Computed values

interstitial C at the coincidence interface of B20 CoSi(001) with N-terminated TiN(111), area per solute 1.15 nm², supercell with 6:15 surface cells, rotation angle 0°, in-plane strains in TiN of 1.5% and -2.4% by GGA-PBEsol (remark: not checked against measurements; an idealized interface, with no sites tried inside the TiN; the interface was relaxed in a higher electronic state) => E$_{seg}$ at the most stable site, relative to a bulk CoSi interstitial site (negative = bound) -3.80 eV
interstitial O at the coincidence interface of B20 CoSi(001) with Ru(0001), most strongly binding interstitial site, one solute atom every 0.96 nm², supercell of 5:15 surface cells, 11.6° in-plane rotation, 2.5% and -1.4% strain on the Ru side by r²SCAN (remark: not checked against measurements; an idealized interface, with no sites tried inside the Ru; may not be fully relaxed; the host has moments that may be an artifact; the interface was relaxed in a higher electronic state) => segregation energy relative to an interstitial site in bulk CoSi (negative = favourable) -1.85 eV
interstitial H at the coincidence interface of B20 CoSi(001) with Ti(0001), one solute atom per 1.15 nm², matched at 6:15 surface cells, rotated by 0°, Ti strained by 3.4% and -0.5% by RPBE (remark: not checked against measurements; an idealized interface, with no sites tried inside the Ti; the partner has distorted; the interface was relaxed in a higher electronic state) => E$_{seg}$ at the most stable site, relative to a bulk CoSi interstitial site (negative = bound) -1.50 eV
interstitial O at the coincidence interface of B20 CoSi(001) with two sheets of graphene, a single solute atom per 0.77 nm², 4:15 in-plane cell ratio, misoriented by 15°, graphene strained 0.8%/-3% by r²SCAN+rVV10 (remark: not checked against measurements; an idealized interface, with no sites tried inside the graphene; may not be fully relaxed; the host has moments that may be an artifact; the interface was relaxed in a higher electronic state) => E$_{seg}$ at the most stable site, relative to a bulk CoSi interstitial site (negative = bound) -3.77 eV
interstitial H at the coincidence interface of B20 CoSi(001) with O-terminated α-quartz SiO2(0001), one solute atom per 1.54 nm², matched at 8:7 surface cells, rotated by 0°, SiO2 strained by 2.9% and 1.8% by GGA-PBEsol (remark: not checked against measurements; an idealized interface, with no sites tried inside the SiO2; the partner has distorted; the host has moments that may be an artifact; the interface was relaxed in a higher electronic state) => E$_{seg}$ at the most stable site, relative to a bulk CoSi interstitial site (negative = bound) -1.04 eV